Crystal	Case	Functional	Remark	Result
near-interface trivalent germanium (two Ge back bonds, one O back bond), SiO₂ on Ge(001)	0.6 Å into the Ge from interface 1, total charge 0, reaction: Ge• + H2 → Ge-H + H	r2SCAN + transition-state theory with a kT/h prefactor	one path at one site in one model; the released atom ends up bonded, not free; not checked against measurements	log10(k_forward [s⁻¹]), ZPE included, at 125 °C 3.8; log10(k_forward [s⁻¹]), ZPE included, at 400 °C 7.7
Si dangling bond with three C back bonds near the interface of SiO₂ on 4H-SiC{0001} polar faces	0.8 Å into the 4H-SiC from interface 1, the Si face, (0001), of 4H-SiC against SiO2, total charge 0, reaction: Si-H + H2O → Si-OH + H2	HSE06 + transition-state theory with a kT/h prefactor	one path at one site in one model; not checked against measurements	log10(k_forward [s⁻¹]), ZPE included, at 125 °C -11.1; log10(k_forward [s⁻¹]), ZPE included, at 400 °C -1.1; common logarithm of the zero-point-corrected back-reaction rate in s⁻¹ at 125 °C -13.9; common logarithm of the zero-point-corrected back-reaction rate in s⁻¹ at 400 °C -2.7
regular network Zn-O bond near the interface of a-InGaZn₄O₇ with an a-HfO₂ overlayer	0.2 Å into the amorphous HfO2 from interface 1, total charge 0, reaction: Zn-O + H2 → Zn-H + H-O	HSE06 + transition-state theory with a kT/h prefactor	one path at one site in one model; an end point may not be fully relaxed; the reactants have a lower arrangement; not checked against measurements	log10(k_forward [s⁻¹]), ZPE included, at 125 °C 10.9; log10(k_forward [s⁻¹]), ZPE included, at 400 °C 11.9
near-interfacial oxygen vacancy in the SiO₂/GaN(11̄00) system	0.7 Å into the amorphous SiO2 from interface 1, total charge +1, reaction: H in the O vacancy → the vacancy + H on a nearby anion	HSE06 + transition-state theory with a kT/h prefactor	one path at one site in one model; not checked against measurements	log10(k_forward [s⁻¹]), ZPE included, at 125 °C -4.2; log10(k_forward [s⁻¹]), ZPE included, at 400 °C 3.0; common logarithm of the zero-point-corrected back-reaction rate in s⁻¹ at 125 °C 9.3; common logarithm of the zero-point-corrected back-reaction rate in s⁻¹ at 400 °C 11.0
a Ge dangling bond (backed by three Ge) near the interface of GeO2 on Ge(001)	1.5 Å into the Ge from interface 2, total charge +1, reaction: Ge-H → bare Ge + H in a nearby bond	HSE06 + transition-state theory with a kT/h prefactor	one path at one site in one model; more than one step, with one saddle converged; a carrier stays in the bands, so the reacting atoms have another charge; not checked against measurements	log10(k_forward [s⁻¹]), ZPE included, at 125 °C -8.6; log10(k_forward [s⁻¹]), ZPE included, at 400 °C 0.4
regular In–O bond near the a-Al₂O₃/bixbyite In₂O₃(001) interface	0.3 Å into the amorphous Al2O3 from interface 1, total charge 0, reaction: In-O + H2 → In-H + H-O	r2SCAN+rVV10 + transition-state theory with a kT/h prefactor	one path at one site in one model; the bonds that change differ from those named; not checked against measurements	log10(k_forward [s⁻¹]), ZPE included, at 125 °C 10.7; log10(k_forward [s⁻¹]), ZPE included, at 400 °C 11.8
O vacancy in the vicinity of the a-In₂O₃/a-HfO₂ interface	0.7 Å into the amorphous HfO2 from interface 2, total charge +1, reaction: H in the O vacancy → the vacancy + H on a nearby anion	HISS + transition-state theory with a kT/h prefactor	one path at one site in one model; may include a change elsewhere in the stack; not checked against measurements	log10(k_forward [s⁻¹]), ZPE included, at 125 °C -12.9; log10(k_forward [s⁻¹]), ZPE included, at 400 °C -2.1
Si dangling-bond defect of the N_2O≡Si type near the interface of Si₄O₅N₂ on Si(001)	4.1 Å into the amorphous Si4O5N2 from interface 1, total charge 0, reaction: Si-H + H′2 → Si-H′ + HH′	HSE06 + transition-state theory with a kT/h prefactor	one path at one site in one model; not checked against measurements	log10(k_forward [s⁻¹]), ZPE included, at 125 °C -11.6; log10(k_forward [s⁻¹]), ZPE included, at 400 °C -1.3; common logarithm of the zero-point-corrected back-reaction rate in s⁻¹ at 125 °C -25.6; common logarithm of the zero-point-corrected back-reaction rate in s⁻¹ at 400 °C -9.6
As DB (AsGaIn back-bonded) near Al₂O₃/In₀.₅Ga₀.₅As(001) with As termination	1.4 Å into the In0.5Ga0.5As from interface 2, the lower As-terminated (001) face of In0.5Ga0.5As against Al2O3, total charge 0, reaction: among the atoms of As• + HCl, a step that breaks As-H and forms As-H	LC-ωPBE + transition-state theory with a kT/h prefactor	one path at one site in one model; a more direct path may be much lower; the dangling bond's spin starts on another atom; not checked against measurements	log10(k_forward [s⁻¹]), ZPE included, at 125 °C -8.9; log10(k_forward [s⁻¹]), ZPE included, at 400 °C 0.3; common logarithm of the zero-point-corrected back-reaction rate in s⁻¹ at 125 °C -9.0; common logarithm of the zero-point-corrected back-reaction rate in s⁻¹ at 400 °C 0.2
O vacancy in the vicinity of the a-InGaZnO₄/a-Al₂O₃ interface	6.4 Å into the amorphous InGaZnO4 from interface 1, total charge +1, reaction: H in the O vacancy → the vacancy + H on a nearby anion	HISS + transition-state theory with a kT/h prefactor	one path at one site in one model; an end point may not be fully relaxed; may include a change elsewhere in the stack; the path dips below its start; not checked against measurements	log10(k_forward [s⁻¹]), ZPE included, at 125 °C -1.6; log10(k_forward [s⁻¹]), ZPE included, at 400 °C 4.6
regular Hf-O bond near the interface of monoclinic HfO2(001) on amorphous SiO2	0.3 Å into the monoclinic HfO2 from interface 1, total charge 0, reaction: Hf-O + H2 → Hf-H + H-O	r2SCAN + transition-state theory with a kT/h prefactor	one path at one site in one model; not checked against measurements	log10(k_forward [s⁻¹]), ZPE included, at 125 °C -9.0; log10(k_forward [s⁻¹]), ZPE included, at 400 °C 0.2; common logarithm of the zero-point-corrected back-reaction rate in s⁻¹ at 125 °C 7.8; common logarithm of the zero-point-corrected back-reaction rate in s⁻¹ at 400 °C 10.1
O vacancy in the vicinity of the a-InGa₃Zn₂O₈/a-Al₂O₃ interface	5.2 Å into the amorphous Al2O3 from interface 1, total charge +1, reaction: H in the O vacancy → the vacancy + H on a nearby anion	HISS + transition-state theory with a kT/h prefactor	one path at one site in one model; not checked against measurements	log10(k_forward [s⁻¹]), ZPE included, at 125 °C -20.1; log10(k_forward [s⁻¹]), ZPE included, at 400 °C -6.4
O-vacancy defect close to the Al₂O₃-on-GaAs(001) interface (GaAs termination: Ga)	5.8 Å into the amorphous Al2O3 from interface 1, the upper cation-terminated (001) face of GaAs against Al2O3, total charge +1, reaction: H in the O vacancy → the vacancy + H on a nearby anion	r2SCAN + transition-state theory with a kT/h prefactor	one path at one site in one model; an end point may not be fully relaxed; not checked against measurements	log10(k_forward [s⁻¹]), ZPE included, at 125 °C -14.6; log10(k_forward [s⁻¹]), ZPE included, at 400 °C -3.1
a regular O atom near the interface of amorphous HfO2 on amorphous InGa3Zn2O8	3.4 Å into the amorphous HfO2 from interface 1, total charge +1, reaction: O-H → H on another O, sought towards the channel's middle	HSE06 + transition-state theory with a kT/h prefactor	one path at one site in one model; an end point may not be fully relaxed; may include a change elsewhere in the stack; not checked against measurements	log10(k_forward [s⁻¹]), ZPE included, at 125 °C 5.4; log10(k_forward [s⁻¹]), ZPE included, at 400 °C 8.7
Si DB (Si_3 back-bonded) near SiO₂/Si₀.₇₅Ge₀.₂₅(001), with Si₀.₇₅Ge₀.₂₅ strained to Si	0.8 Å into the Si0.75Ge0.25 from interface 2, total charge 0, reaction: Si-F + H2O → Si-OH + HF	r2SCAN+rVV10 + transition-state theory with a kT/h prefactor	one path at one site in one model; may include a change elsewhere in the stack; not checked against measurements	log10(k_forward [s⁻¹]), ZPE included, at 125 °C 4.3; log10(k_forward [s⁻¹]), ZPE included, at 400 °C 8.0; common logarithm of the zero-point-corrected back-reaction rate in s⁻¹ at 125 °C 7.9; common logarithm of the zero-point-corrected back-reaction rate in s⁻¹ at 400 °C 10.2
Si DB with three O nearest neighbours near the Si(001)/SiO₂ interface (model #2)	2.6 Å into the amorphous SiO2 from interface 1, total charge 0, reaction: among the atoms of Si• + HCl, a step that breaks H-Cl and Si-H and forms Si-H and Si-Cl	RPBE + transition-state theory with a kT/h prefactor	one path at one site in one model; a more direct path may be much lower; not checked against measurements	log10(k_forward [s⁻¹]), ZPE included, at 125 °C -5.1; log10(k_forward [s⁻¹]), ZPE included, at 400 °C 2.5; common logarithm of the zero-point-corrected back-reaction rate in s⁻¹ at 125 °C 5.4; common logarithm of the zero-point-corrected back-reaction rate in s⁻¹ at 400 °C 8.7
unsaturated Si bond (backing atoms Ge, Ge, O) in the vicinity of the boundary between HfO₂/SiO₂ and Si₀.₇₅Ge₀.₂₅(001) constrained to the Si in-plane lattice parameter	0.4 Å into the Si0.75Ge0.25 from interface 4, the lower (001) face of Si0.75Ge0.25 against SiO2, total charge 0, reaction: Si-H + H2O → Si-OH + H2	RPBE + transition-state theory with a kT/h prefactor	one path at one site in one model; not checked against measurements	log10(k_forward [s⁻¹]), ZPE included, at 125 °C -14.1; log10(k_forward [s⁻¹]), ZPE included, at 400 °C -2.8
Si2N2O on Si(001)	Si dangling bond (backed by three Si, a centre of the Pb family) near the interface, 0.8 Å into the Si from interface 1, total charge -1, reaction: Si-H + H in a bond of the channel → bare Si + H2	r2SCAN + transition-state theory with a kT/h prefactor	one path at one site in one model; the bonds that change differ from those named; the same calculation in HSE06 missed its lab check	log10(k_forward [s⁻¹]), ZPE included, at 125 °C 1.2; log10(k_forward [s⁻¹]), ZPE included, at 400 °C 6.2
Si dangling bond back-bonded to two Si and one O near the interface of the HfO₂/SiO₂/Si(001) stack	0.6 Å into the Si from interface 1, the upper (001) face of Si against SiO2, total charge 0, reaction: Si-H + H′2 → Si-H′ + HH′	r2SCAN+rVV10 + transition-state theory with a kT/h prefactor	one path at one site in one model; more than one step, with one saddle converged; the same calculation in HSE06 missed its lab check	log10(k_forward [s⁻¹]), ZPE included, at 125 °C -8.8; log10(k_forward [s⁻¹]), ZPE included, at 400 °C 0.3; common logarithm of the zero-point-corrected back-reaction rate in s⁻¹ at 125 °C -15.7; common logarithm of the zero-point-corrected back-reaction rate in s⁻¹ at 400 °C -3.8
O vacancy in the vicinity of the a-In₃GaZn₂O₈/a-HfO₂ interface	6.3 Å into the amorphous In3GaZn2O8 from interface 2, total charge +1, reaction: H in the O vacancy → the vacancy + H on a nearby anion	r2SCAN + transition-state theory with a kT/h prefactor	one path at one site in one model; not checked against measurements	log10(k_forward [s⁻¹]), ZPE included, at 125 °C -3.0; log10(k_forward [s⁻¹]), ZPE included, at 400 °C 3.7
an O vacancy near the interface of amorphous HfO2 on amorphous InGaZnO4	0.7 Å into the amorphous HfO2 from interface 2, total charge +2, reaction: H in the O vacancy + H on a nearby anion → the vacancy + H2	r2SCAN + transition-state theory with a kT/h prefactor	one path at one site in one model; the reactants have a lower arrangement; not checked against measurements	log10(k_forward [s⁻¹]), ZPE included, at 125 °C 9.6; log10(k_forward [s⁻¹]), ZPE included, at 400 °C 11.2
ordinary Si-O bond in the near-interface region of a-SiO₂ on a-InGaZnO₄, model 2	2.1 Å into the amorphous SiO2 from interface 1, total charge 0, reaction: Si-O + NH3 → Si-NH2 + H-O	r2SCAN + transition-state theory with a kT/h prefactor	one path at one site in one model; may include a change elsewhere in the stack; not checked against measurements	log10(k_forward [s⁻¹]), ZPE included, at 125 °C -10.4; log10(k_forward [s⁻¹]), ZPE included, at 400 °C -0.6; common logarithm of the zero-point-corrected back-reaction rate in s⁻¹ at 125 °C -2.5; common logarithm of the zero-point-corrected back-reaction rate in s⁻¹ at 400 °C 4.0
O vacancy near the interface of amorphous SiO₂ on one-layer MoS₂	2.5 Å into the amorphous SiO2 from interface 1, total charge 0, reaction: Si-Si + HF → Si-F + H-Si	HISS + transition-state theory with a kT/h prefactor	one path at one site in one model; not checked against measurements	log10(k_forward [s⁻¹]), ZPE included, at 125 °C 0.1; log10(k_forward [s⁻¹]), ZPE included, at 400 °C 5.6; common logarithm of the zero-point-corrected back-reaction rate in s⁻¹ at 125 °C -36.7; common logarithm of the zero-point-corrected back-reaction rate in s⁻¹ at 400 °C -16.2
N3≡Si• dangling bond near the Si₃N₄/GaN polar-face interfaces	5.1 Å into the amorphous Si3N4 from interface 2, the N face, (000-1), of GaN against Si3N4, total charge 0, reaction: Si-H + HF → Si-F + H2	RPBE + transition-state theory with a kT/h prefactor	one path at one site in one model; not checked against measurements	log10(k_forward [s⁻¹]), ZPE included, at 125 °C -5.5; log10(k_forward [s⁻¹]), ZPE included, at 400 °C 2.3; common logarithm of the zero-point-corrected back-reaction rate in s⁻¹ at 125 °C 6.9; common logarithm of the zero-point-corrected back-reaction rate in s⁻¹ at 400 °C 9.6